r2SCAN+SOC predicts that F(i) (q = 0) in CuBaAs [P6_3/mmc] (24-atom cell) has a mean density of states in a window of roughly ±0.4 eV centred on E_F of 0.187 states/eV per atom.

DFT (PBEsol) gives InWTi2 [P4/mmm] a mean density of states in a window of roughly ±0.4 eV centred on E_F of 0.648 states/eV per atom.

optB88-vdW predicts that As(P) (q = 0) (site 1 of 2) in NbTaAsP [P1] (24-atom cell) has a mean density of states in a window of roughly ±0.4 eV centred on E_F of 0.234 states/eV per atom.

r2SCAN+SOC predicts that Hf(Ti) (8-fold site) in Ti5Si3 [P6_3/mcm] (1 in 30) has a mean density of states in a window of roughly ±0.4 eV centred on E_F of 0.641 states/eV per atom.